First-principles data

| Crystal | Symmetry | Case | expt. | Theory | Remark | Formation energy [eV/atom] |
|---|---|---|---|---|---|---|
| ordered Mg₆ZnIn₀.₅Ga₁.₅ | P6̄ | - | - | r2SCAN | - | -0.12 |
| CaMnAsH | P4/nmm | - | - | PBEsol | - | -0.65 |
| Sn₂GeN₄ | Imma | - | - | PET-MAD-S 1.6 (machine-learned potential) | - | 0.07 |
| CuSbSe | P2₁3 | - | - | BEEF-vdW | doubtful: it includes the strain energy of another functional's geometry | -0.02 |
| BaH2TeO2F4 | Pmn21 | - | - | r2SCAN | - | -2.27 |
| NiAgAl₂ | P4/mmm | - | - | r2SCAN | - | -0.35 |
| Cs₂LiFeCl₆ | Fm3̄m | - | - | r²SCAN+rVV10 | not the ground state; doubtful: it includes the strain energy of another functional's geometry | -1.90 |
| Ir4MgZnAl2 | I4/mmm | - | - | HSE06 | doubtful: it includes the strain energy of another functional's geometry | -0.82 |
| Fe5Ag2Pt2Ni | Pmm2 | - | - | r2SCAN | doubtful: it includes the strain energy of another functional's geometry | 0.02 |
| Mg2Sc2Ag3 | R-3m | - | - | BLYP | doubtful: it includes the strain energy of another functional's geometry | -0.23 |
| ZrSn2Se6 | R-3 | sheet, 1 layer | - | MACE-MPA-0 (machine-learned potential) | doubtful: it includes the strain energy of another functional's geometry | -0.62 |
| TaNbS₅ | C2 | - | - | r2SCAN | - | -0.90 |
| Ba₂AgSbO₆ | I4/m | - | - | PBEsol | - | -1.78 |
| Zr6CoIn2 | P-62m | - | - | BEEF-vdW | - | -0.24 |
| SnS | Cmc2₁ | - | SnS (Pnma): formation enthalpy -100 kJ/mol (298 K) | HSE06 | doubtful: it includes the strain energy of another functional's geometry | -0.44 |
| Sr₃Mg₂Al₄ | C2/m | - | - | PBEsol | - | -0.13 |
| Mg2RhAl3 | P63/mmc | - | - | r²SCAN+SOC | - | -0.47 |
| AgInS₂O₈ | C2/m | - | - | MACE-MPA-0 (machine-learned potential) | - | -1.45 |
| ordered Sr₁.₅Ca₀.₅YO₃ | Cm | - | - | PBEsol | - | -2.88 |
| ordered Mg₂IrGe₀.₅Si₀.₅ | P6̄m2 | - | - | r2SCAN | - | -0.58 |
| Lu₂Pt | Pnma | - | - | PET-OMat-S (machine-learned potential) | - | -1.00 |
| Ti₂W₅C₃N₄ | P3m1 | - | - | SevenNet-0 (machine-learned potential) | - | -0.43 |
| Fe₂Ga₂S₅ | P6₃/mmc | ultrathin sheet, 1 layer | - | LDA | not the ground state; doubtful: it includes the strain energy of another functional's geometry | -0.55 |
| VMoSi2Ge2 | Aem2 | - | - | PBEsol | - | -0.38 |